r²SCAN run on polar orthorhombic HfO2 (space group Pca2_1) with 12.5% of the cations replaced by Sc and 6.25% by Mo, stress-free, one quasi-random Hf26Sc4Mo2O64 cell (remark: not checked against measurements) finished: isotropic aggregate bulk modulus, (K_V + K_R)/2 = 183 GPa, shear modulus G (VRH) = 102 GPa
CCSD(T)//ωB97X-D3(BJ) run on gas-phase abstraction from Zn(C2H5)2 by atomic chlorine to form Zn(CH3CH)(C2H5) and HCl finished: enthalpy change from reactants to products at 298 K = -28.6 kJ mol⁻¹
RPBE on r²SCAN geometries run on interstitial B in amorphous TiB2, relaxed from the largest voids, mean over sites (remark: not checked against measurements; a learned potential made the glass; the glass settled further at some sites) finished: formation energy in the B-rich limit (bulk B reference) = -0.27 eV
TASK run on V_Ge near the SiO2/Si0.25Ge0.75(001) interface (Si0.25Ge0.75 strain-relaxed), 9.0 Å into the Si0.25Ge0.75 from interface 2, at a site bonded to 3 Ge + 1 Si (remark: one site in one model; one charge is only metastable; not converged with the cell's size; the same calculation in HSE06 missed its lab check) finished: Fermi level position above the Si0.25Ge0.75 VBM where the stable charge state changes between -2 and -3 = 0.83 eV, Fermi level position above the Si0.25Ge0.75 VBM where the stable charge state changes between -3 and -4 = 1.26 eV
harmonic transition-state theory on optB88-vdW//rev-vdW-DF2 run on the reaction SiCH3* → CH3* + Si* on Pt(111) (remark: the same calculation in rev-vdW-DF2 missed its lab check on barriers) finished: log10(k_f/s⁻¹) at 200 °C = -4.3, log10(k_f/s⁻¹) at 300 °C = -1.4, log10(k_f/s⁻¹) at 400 °C = 0.7, log10(k_rev/s⁻¹) at 300 °C, per site at unit coverages = 4.0
r²SCAN run on substitutional germanium on an zirconium site in a-Zr41Si11N48, mean over sites (remark: not checked against measurements; a learned potential made the glass) finished: formation energy of the substitutional atom, bulk Ge and Zr references = 4.31 eV
r²SCAN+rVV10 run on polar orthorhombic (Pca21) HfO2 with Er on 6.25% of the cation sites and compensating vacancies on 1.56% of the O sites, (001) film at +2% biaxial strain, one quasi-random Hf30Er2O63 cell, uniform polarization reversal with the polar and spacer layers swapping roles finished: mean anion displacement between the two polarization states, relative to the cations = 0.495 Å, mean effective charge of an anion over its switching displacement = -1.86 e
HSE06 run on CaF2 (Fm-3m), Zr on Ca's site, with the pure elements as reservoirs (remark: a hybrid suits this metal reservoir poorly; not checked against measurements) finished: formation energy at the VBM for charge state -2 = 22.12 eV